{"formula": "Sc2Ge (scandium germanide)", "sg": "P-3m1", "xc": "optPBE-vdW", "remark": "without LO-TO splitting", "ω_max(Γ) [1/cm]": 220}
{"formula": "inverse perovskite Er3InN", "xc": "MACE-MPA-0 (machine-learned potential)", "remark": "without LO-TO splitting", "ω_max(Γ) [1/cm]": 297}
{"formula": "BaPtGa2 intermetallic", "sg": "R-3m", "xc": "PET-OMat-S (machine-learned potential)", "remark": "without LO-TO splitting", "ω_max(Γ) [1/cm]": 168}
{"formula": "Rh3AsP", "sg": "I212121", "case": "+2.4% biaxial strain in the (100) plane", "xc": "PET-OMat-S (machine-learned potential)", "remark": "without LO-TO splitting", "ω_max(Γ) [1/cm]": 359}
{"formula": "Cu2Al intermetallic", "sg": "C2/m", "xc": "PET-MAD-S 1.6 (machine-learned potential)", "remark": "without LO-TO splitting", "ω_max(Γ) [1/cm]": 335}
{"formula": "BaGe2Br6", "sg": "C2/m", "case": "on the lattice of PbGe2Br6", "xc": "r2SCAN+rVV10", "remark": "without LO-TO splitting", "ω_max(Γ) [1/cm]": 185}
{"formula": "Na3In3SeS5", "sg": "P31m", "case": "at 0.5 GPa", "xc": "PET-OMAD-S (machine-learned potential)", "remark": "without LO-TO splitting", "ω_max(Γ) [1/cm]": 277}
{"formula": "TiIrCu2", "sg": "P4/nmm", "xc": "MACE-MPA-0 (machine-learned potential)", "remark": "without LO-TO splitting", "ω_max(Γ) [1/cm]": 266}
{"formula": "Ba3SrC8", "sg": "C2", "xc": "DFT (PBEsol)", "remark": "without LO-TO splitting", "ω_max(Γ) [1/cm]": 1861}
{"formula": "Ag2ZnTiS4 (silver zinc titanium sulfide)", "sg": "I-4", "xc": "DFT (r2SCAN)", "remark": "without LO-TO splitting", "ω_max(Γ) [1/cm]": 403}
{"formula": "Sr2SiO4", "sg": "Fddd", "xc": "DFT (r2SCAN)", "remark": "without LO-TO splitting", "ω_max(Γ) [1/cm]": 902}
{"formula": "CuPtF6 (copper platinum fluoride)", "sg": "R-3", "case": "-2% uniaxial strain along [0001]", "xc": "SevenNet-0 (machine-learned potential)", "remark": "without LO-TO splitting", "ω_max(Γ) [1/cm]": 518}
{"formula": "NbRh2Zn intermetallic", "sg": "P4/mmm", "xc": "hybrid DFT (HSE06)", "remark": "without LO-TO splitting", "ω_max(Γ) [1/cm]": 221}
{"formula": "TlCu3S2 (thallium copper sulfide)", "sg": "P-3m1", "xc": "PET-OMAD-S (machine-learned potential)", "remark": "without LO-TO splitting", "ω_max(Γ) [1/cm]": 426}
{"formula": "KLuRuH6 (potassium lutetium ruthenium hydride)", "sg": "F-43m", "xc": "DFT (r2SCAN)", "remark": "without LO-TO splitting", "ω_max(Γ) [1/cm]": 1839}
{"formula": "Rb2PdS2", "sg": "Immm", "case": "+0.5% uniaxial strain along [100]", "xc": "DFT (PBEsol)", "remark": "without LO-TO splitting", "ω_max(Γ) [1/cm]": 318}
{"formula": "BaRh6Si4 (barium rhodium silicide)", "sg": "P-6m2", "xc": "DFT (PBEsol)", "remark": "without LO-TO splitting", "ω_max(Γ) [1/cm]": 373}
{"formula": "Ag2HgSnS3Se", "sg": "Cm", "case": "-1% uniaxial strain along [010]", "xc": "PET-MAD-S 1.6 (machine-learned potential)", "remark": "without LO-TO splitting", "ω_max(Γ) [1/cm]": 323}
{"formula": "Au2InBS4", "sg": "I-4", "xc": "DFT (PBEsol)", "remark": "without LO-TO splitting", "ω_max(Γ) [1/cm]": 589}
{"formula": "PbSiGe6", "sg": "I-4", "case": "+2% biaxial strain in the (001) plane", "xc": "DFT (r2SCAN)", "remark": "without LO-TO splitting", "ω_max(Γ) [1/cm]": 349}
{"formula": "Ca3In2O6 (calcium indium oxide)", "sg": "I4/mmm", "xc": "hybrid DFT (HSE06)", "remark": "without LO-TO splitting", "ω_max(Γ) [1/cm]": 695}
{"formula": "Zr2CoNi intermetallic", "sg": "P21/m", "case": "at 12 GPa", "xc": "PET-OMAD-S (machine-learned potential)", "remark": "without LO-TO splitting", "ω_max(Γ) [1/cm]": 259}
{"formula": "Ba2LaO3F", "sg": "P4/nmm", "xc": "DFT (r2SCAN)", "remark": "without LO-TO splitting", "ω_max(Γ) [1/cm]": 555}
{"formula": "BaSrF2 (barium strontium fluoride)", "sg": "R-3m", "case": "+3% biaxial strain in the (0001) plane, other dimensions held", "xc": "PET-MAD-S 1.6 (machine-learned potential)", "remark": "without LO-TO splitting", "ω_max(Γ) [1/cm]": 268}